Crystal & Space group & Theory & Result \\
\hline
Mg2ZrCl2F6 & C2/m & r2SCAN & magnetic moment per atom 0.00 μB per atom \\
RaThF6 & R-3c & r2SCAN+rVV10 & magnetic moment per atom 0.00 μB per atom \\
RbCaCl3 (rubidium calcium chloride) & R-3c & a fit to the RPA's screening (on r2SCAN's bands) & inverse screening length μ 1.27 Å⁻¹ \\
Zr4MoSi3 (zirconium molybdenum silicide) & I4/mcm & r2SCAN & formation energy -0.81 eV atom⁻¹ \\
Fr2LiOs(CN)6 & Fm-3m & r2SCAN+rVV10 & maximum magnetic moment on an individual atom 0.41 μ_B; net magnetization 0.04 T; min(E_non-FM) − EFM 12 meV per magnetic atom \\
Cs2Hf6O13 & C2/m & r2SCANh & computed energy gap 5.83 eV \\
KCeGeSe4 & P21 & r2SCAN & maximum magnetic moment on an individual atom 1.02 μ_B; net magnetization 0.06 T; min(E_non-FM) − EFM -3 meV per magnetic atom \\
double perovskite Ba2NiMoO6 & - & HSE06 & formation energy -2.39 eV atom⁻¹ \\